Calculated properties

With PBEsol, we obtain for BaSnTi2O6 (No. 44) a hole conductivity effective mass (directional harmonic mean) of 0.859 mₑ.
Calculations on Pt2Pd2GeSi3 (No. 6) with PBE yield a volume of 16 Å3/atom.
With PBE, we obtain for HfZr2CN2 (No. 107) (+0.8% biaxial strain in the (001) plane) a volume of 12 Å3/atom.
With PBE+U, we obtain for GdMn4Al8 (No. 139) a volume of 15 Å3/atom.
With PET-MAD-S 1.6 (machine-learned potential), we obtain for MgSnSeTe (No. 187) (remark: doubtful: it includes the strain energy of another functional's geometry) a formation energy of -0.5 eV/atom.
Calculations on ordered Sn0.3Ge0.7 (No. 8) with optB88-vdW yield a formation energy of 0.1 eV/atom.
With SCAN, we obtain for WCo2Al (Fm-3m) (spins ferromagnetic) a magnetic moment per atom of 0.7 μB per atom.
With PET-OMat-S (machine-learned potential), we obtain for WGeO4 (No. 166) a C11 of 29.82 GPa, a C12 of 36.89 GPa, a C13 of 0.23 GPa, a C33 of 22.60 GPa and a C44 of 5.64 GPa.